First-principles data

wurtzite CdSe (P63mc) with Cl on 2.78% of the Se sites (4.9×10²⁰ cm⁻³) (periodic array of neutral dopants, at the undoped r2SCAN+rVV10 lattice, no spin-orbit coupling) was studied in TASK on r²SCAN geometries (remark: the same calculation in HSE06 missed its lab check), where its calculated Δ(E_C − E_V) of the pristine host with the same density n of jellium-compensated electrons equals -0.040 eV, its increase in the absorption threshold energy on adding the same number of electrons to the undoped host in jellium equals 1.070 eV, its electron optical effective mass (undoped host, same electron concentration, jellium background) equals 0.339 m₀ and its unscreened free-carrier plasma energy of the undoped crystal with as many electrons and a uniform neutralising background equals 1.41 eV.